DFT results

With PBEsol, we obtain for O6Sc3Y (R3) a calculated minimum vertical gap between the valence and conduction bands of 4.41 eV.
Calculations on O6RuV2 (P-1) with r2SCAN+U yield an E_f of -1.86 eV/atom.